Calculated properties

[transition-state theory on r2SCAN+rVV10] amorphous MgSiO3, reaction Si-O + HBr → Si-Br + H-O of one molecule with one Si-O bond, at one 1.64 Å bond picked for a low transition state, with the attacked Si bonded to 4 O, and the leaving O to 2 Si and 1 Mg at angles of 124° and 130° to the bond (remark: not checked against measurements; a learned potential made the glass; other bonds change too; the search is unsure in glasses with a metal; includes the molecule's move from another atom, where it may react more easily; rough, as the saddle's unstable mode wasn't resolved; no tunnelling or back reaction): base-10 logarithm of the unimolecular rate constant in s⁻¹ for reaction of the pre-reactive complex at 400 °C = 5.1, base-10 logarithm of the unimolecular rate constant in s⁻¹ for reaction of the pre-reactive complex at 900 °C = 8.3
[transition-state theory on r2SCAN+rVV10] non-crystalline CaMgSi2O6, reaction Mg-O + NH3 → Mg-NH2 + H-O of one molecule with one Mg-O bond, at one 2.01 Å bond picked for a low transition state, with the attacked Mg bonded to 4 O, and the leaving O to 1 Si, 2 Mg and 1 Ca at angles of 87°, 113° and 126° to the bond (remark: not checked against measurements; a learned potential made the glass; other bonds change too; may be several orders of magnitude too high; the search is unsure in glasses with a metal; rough, as the saddle's unstable mode wasn't resolved; no tunnelling or back reaction): base-10 logarithm of the unimolecular rate constant in s⁻¹ for reaction of the pre-reactive complex at 25 °C = -10.0, log10 of the number of reactions per bond per second at 25 °C when equilibrated with the gas at 1 bar = -10.7
[rev-vdW-DF2 + harmonic transition-state theory] outward hopping of atomic O at the Cu(100) facet, 3 O* per cell, areal density 5.1 nm⁻², weakest-binding O emerging from its minimum-energy site ≤ 2.15 Å deep to its minimum-energy surface site, other O* staying adsorbed (remark: not checked against measurements): log10 k (k in s⁻¹) at 200 °C = 8.1, log10 k (k in s⁻¹) at 300 °C = 8.9, log10 k (k in s⁻¹) at 400 °C = 9.5
[BEEF-vdW + harmonic transition-state theory on rescaled rev-vdW-DF2 geometries and vibrations] inward migration of boron at the stepped (211) surface of iridium, 1.4 B atoms per nm², from the lowest-energy adsorption site to the lowest-energy subsurface site at depth ≤ 2.15 Å (remark: not checked against measurements; the saddle leads to a state with a displaced host atom): log10 k (k in s⁻¹) at 200 °C = -4.5, log10 k (k in s⁻¹) at 300 °C = -1.4, log10 k (k in s⁻¹) at 400 °C = 0.7
[r2SCAN+rVV10 + harmonic transition-state theory on rescaled rev-vdW-DF2 geometries and vibrations] C in-diffusion at the Si-terminated (011) surface of MnP-type RhSi, lattice parameters ordered b < a < c, 1.3 atoms nm⁻² C, C moving from its lowest-energy site at 0–2.15 Å depth to its lowest-energy site at 2.15–4.3 Å depth (remark: not checked against measurements): log10 k (k in s⁻¹) at 200 °C = -0.2, log10 k (k in s⁻¹) at 300 °C = 2.2, log10 k (k in s⁻¹) at 400 °C = 3.8
[BEEF-vdW + harmonic transition-state theory on rescaled rev-vdW-DF2 geometries and vibrations] inward hopping of F at the Al termination of Al3Ti(110), fluorine at 1.4 atoms per nm², moving from its lowest energy minimum at depths up to 2.15 Å to its lowest at depths of 2.15 to 5 Å (remark: not checked against measurements): log10 k (k in s⁻¹) at 200 °C = 9.1, log10 k (k in s⁻¹) at 300 °C = 9.7, log10 k (k in s⁻¹) at 400 °C = 10.1
[rev-vdW-DF2 + harmonic transition-state theory] outward O diffusion step at the NiSi(010) surface terminated by Ni and Si, with b < a < c, the weakest-bound member of an adsorbed layer of O at 10.4 atoms/nm² (6 per cell), the others staying on the surface, from the most stable site 2.15–4.3 Å beneath the surface to the most stable site in the first 2.15 Å beneath it (remark: not checked against measurements): log10 k (k in s⁻¹) at 200 °C = 9.9, log10 k (k in s⁻¹) at 300 °C = 10.4, log10 k (k in s⁻¹) at 400 °C = 10.8
[rev-vdW-DF2 + harmonic transition-state theory] B diffusion away from the bulk at the Si-terminated ZrSi2(021) surface, c < a < b setting, B coverage 1.6 nm⁻², lowest-energy subsurface site (depth ≤ 2.58 Å) → lowest-energy surface site (remark: not checked against measurements; metastable, as a structure with a displaced host atom lies lower; the saddle leads to a state with a displaced host atom): log10 k (k in s⁻¹) at 200 °C = 8.9, log10 k (k in s⁻¹) at 300 °C = 9.6, log10 k (k in s⁻¹) at 400 °C = 10.1
[transition-state theory on r2SCAN+rVV10] borophosphosilicate glass with a 3:2:14 molar ratio of boron to phosphorus to silicon (model composition Si28B6P4O75), reaction Si-O + CH3OH → Si-OCH3 + H-O of one molecule with one Si-O bond, representative scissile bond of 1.6 Å, attacked Si center 4-fold coordinated by O, departing O 2-fold by Si with a bond angle of 138° (remark: not checked against measurements; the glass is a bond-switching model; may be several orders of magnitude too high; a higher saddle may lie on the way; no tunnelling or back reaction): base-10 logarithm of the unimolecular rate constant in s⁻¹ for reaction of the pre-reactive complex at 25 °C = -12.2, log10 of the number of reactions per bond per second at 25 °C when equilibrated with the gas at 1 bar = -24.8
[transition-state theory on r2SCAN+rVV10] non-crystalline HfO2, reaction Hf-O + H2S → Hf-SH + H-O of one molecule with one Hf-O bond, at one 2.08 Å bond selected for low transition-state and product energies, attacked Hf coordinated by 6 O, leaving O by 3 Hf, Hf–O–Hf angles of 106° and 147° to the breaking bond (remark: not checked against measurements; a learned potential made the glass; other bonds change too; may be several orders of magnitude too high; the search is unsure in glasses with a metal; the highest of 2 saddles; the attacked bond doesn't fully break; a higher saddle may lie on the way; no tunnelling or back reaction): base-10 logarithm of the unimolecular rate constant in s⁻¹ for reaction of the pre-reactive complex at 25 °C = -9.0, log10 of the number of reactions per bond per second at 25 °C when equilibrated with the gas at 1 bar = -24.8
[transition-state theory on r2SCAN+rVV10] amorphous SiOCN with 11 at.% H (Si40O40N18C10H14 model), reaction Si-C + HBr → Si-Br + H-C of one molecule with one Si-C bond, local environment of one typical 1.88 Å bond: 2 O, 1 N and 1 C around the attacked Si, 2 H and 2 Si around the departing C, with angles of 106°, 106° and 129° to the bond at the latter (remark: not checked against measurements; the glass is a bond-switching model; may be several orders of magnitude too high; rough, as the saddle's unstable mode wasn't resolved; no tunnelling or back reaction): base-10 logarithm of the unimolecular rate constant in s⁻¹ for reaction of the pre-reactive complex at 25 °C = -24.3, log10 of the number of reactions per bond per second at 25 °C when equilibrated with the gas at 1 bar = -24.3
[BEEF-vdW + harmonic transition-state theory on rescaled rev-vdW-DF2 geometries and vibrations] diffusion of H toward the bulk at the Si/Ti-terminated TiSi(210) surface, axes b < c < a, the most weakly bound atom of an adsorbed layer of 10.3 H atoms/nm² (10 per cell), with the others left on the surface, from its most stable site up to 2.15 Å deep to that 2.15 to 4.3 Å deep, no tunneling (remark: not checked against measurements; the saddle leads to a state with another adatom moved): log10 k (k in s⁻¹) at 200 °C = 3.6, log10 k (k in s⁻¹) at 300 °C = 5.3, log10 k (k in s⁻¹) at 400 °C = 6.5
[transition-state theory on PBE0-D3(BJ) with Lindemann falloff] the gas-phase reaction CH3CH2N(CH3)CH3 → HN(CH3)2 + C2H4 (remark: the same calculation in ωB97M-V missed its lab check on main-group rates): base-10 logarithm of the reaction rate constant in s⁻¹ at 300 °C in N2 at 100 Pa = -11.1
[r2SCAN+rVV10 + harmonic transition-state theory on rescaled rev-vdW-DF2 geometries and vibrations] outward diffusion of N at the Si-terminated TaSi2(10-12) surface, the most weakly bound atom of an adsorbed layer of 4.9 N atoms/nm² (5 per cell), with the others left on the surface, from its most stable site up to 2.15 Å deep to that on the surface (remark: not checked against measurements): log10 k (k in s⁻¹) at 200 °C = 7.2, log10 k (k in s⁻¹) at 300 °C = 8.2, log10 k (k in s⁻¹) at 400 °C = 9.0
[BEEF-vdW + harmonic transition-state theory on rescaled rev-vdW-DF2 geometries and vibrations] near-surface diffusion of atomic F into the Nb(110) slab, fluorine at 1.6 atoms per nm², moving from its lowest energy minimum at depths up to 2.15 Å to its lowest at depths of 2.15 to 4.3 Å (remark: not checked against measurements; a lower minimum on the outer side makes the barrier from there higher; almost no barrier, so only a formal rate): log10 k (k in s⁻¹) at 200 °C = 12.7, log10 k (k in s⁻¹) at 300 °C = 12.7, log10 k (k in s⁻¹) at 400 °C = 12.7
[transition-state theory on r2SCAN+rVV10] amorphous InGaZnO4, reaction Ga-O + H2O → Ga-OH + H-O of one molecule with one Ga-O bond, at one 1.87 Å bond picked as typical, with the attacked Ga bonded to 5 O, and the leaving O to 1 Ga, 2 Zn and 1 In at angles of 103°, 106° and 131° to the bond (remark: not checked against measurements; a learned potential made the glass; other bonds change too; may be several orders of magnitude too high; the search is unsure in glasses with a metal; includes the molecule's move from another atom, where it may react more easily; rough, as the saddle's unstable mode wasn't resolved; the attacked bond doesn't fully break; no tunnelling or back reaction): base-10 logarithm of the unimolecular rate constant in s⁻¹ for reaction of the pre-reactive complex at 25 °C = -7.9
[rev-vdW-DF2 + harmonic transition-state theory] near-surface diffusion of atomic N into the W(100) slab, 1.2 N atoms per nm², from the lowest-energy adsorption site to the lowest-energy subsurface site at depth ≤ 2.15 Å (remark: this method missed its lab check): log10 k (k in s⁻¹) at 200 °C = -35.4, log10 k (k in s⁻¹) at 300 °C = -27.0, log10 k (k in s⁻¹) at 400 °C = -21.1
[transition-state theory on r2SCAN+rVV10] hydrogen-free a-SiOC containing 9 at.% carbon (Si42C10O64 cell), reaction Si-O + HBr → Si-Br + H-O of one molecule with one Si-O bond, attack on Si bonded to 4 O, cleaving one 1.67 Å bond to O that bridges 2 Si at 133°, site chosen for low product energy (remark: not checked against measurements; the glass is a bond-switching model; may be several orders of magnitude too high; no tunnelling or back reaction): base-10 logarithm of the unimolecular rate constant in s⁻¹ for reaction of the pre-reactive complex at 25 °C = -1.0, log10 of the number of reactions per bond per second at 25 °C when equilibrated with the gas at 1 bar = -1.0
[BEEF-vdW + harmonic transition-state theory on rescaled rev-vdW-DF2 geometries and vibrations] inward migration of nitrogen at the stepped (10-15) surface of ruthenium, 1.0 N atoms per nm², from the lowest-energy adsorption site to the lowest-energy subsurface site at depth ≤ 2.15 Å (remark: the same calculation in rev-vdW-DF2 missed its lab check): log10 k (k in s⁻¹) at 200 °C = -4.2, log10 k (k in s⁻¹) at 300 °C = -1.2, log10 k (k in s⁻¹) at 400 °C = 0.9
[RPBE + harmonic transition-state theory on rescaled rev-vdW-DF2 geometries and vibrations] diffusion of P toward the bulk at the Al/Sc-terminated Al3Sc(111) surface, 1.1 P atoms per nm², from the lowest-energy adsorption site to the lowest-energy subsurface site at depth ≤ 2.15 Å (remark: not checked against measurements; the saddle leads to a state with a displaced host atom): log10 k (k in s⁻¹) at 200 °C = -5.5, log10 k (k in s⁻¹) at 300 °C = -2.4, log10 k (k in s⁻¹) at 400 °C = -0.1
[transition-state theory on r2SCAN+rVV10] a-SiOₓ (x = 1.5, Si44O66 model), reaction Si-O + H2 → Si-H + H-O of one molecule with one Si-O bond, for one 1.66 Å bond between the attacked Si (bound to 3 O, 1 Si) and the leaving O (bound to 2 Si, bond angle 121°), selected for a low-energy transition state (remark: not checked against measurements; the glass is a bond-switching model; may be several orders of magnitude too high; no tunnelling or back reaction): base-10 logarithm of the unimolecular rate constant in s⁻¹ for reaction of the pre-reactive complex at 25 °C = -22.9, log10 of the number of reactions per bond per second at 25 °C when equilibrated with the gas at 1 bar = -27.1
[rev-vdW-DF2 + harmonic transition-state theory] outward N diffusion step at the NiAl(110) surface terminated by Al and Ni, θ_N = 10.0 nm⁻² (7 atoms/cell), least-bound atom, IS: lowest minimum at depth 2.15–4.3 Å, FS: lowest subsurface minimum at depth ≤ 2.15 Å, rest of the adlayer still adsorbed (remark: not checked against measurements; the layer reconstructs the surface, and other reconstructions may be lower): log10 k (k in s⁻¹) at 200 °C = 12.5, log10 k (k in s⁻¹) at 300 °C = 12.6, log10 k (k in s⁻¹) at 400 °C = 12.6
[rev-vdW-DF2 + harmonic transition-state theory] inward diffusion of P at the Mo/Si-terminated tetragonal MoSi2(110) surface, 1.9 P atoms/nm², from its most stable site on the surface to that 2.15 to 4.3 Å deep (remark: not checked against measurements; a lower route may have been missed; the saddle leads to a state with a displaced host atom): log10 k (k in s⁻¹) at 200 °C = -59.7, log10 k (k in s⁻¹) at 300 °C = -47.2, log10 k (k in s⁻¹) at 400 °C = -38.4
[BEEF-vdW + harmonic transition-state theory on rescaled rev-vdW-DF2 geometries and vibrations] outward diffusion of Cl at the Si/Ti-terminated Ti5Si3(0001) surface, 2.1 Cl atoms/nm², from its most stable site up to 2.15 Å deep to that on the surface (remark: not checked against measurements; run without spin, though it may be magnetic): log10 k (k in s⁻¹) at 200 °C = -5.0, log10 k (k in s⁻¹) at 300 °C = -1.9, log10 k (k in s⁻¹) at 400 °C = 0.3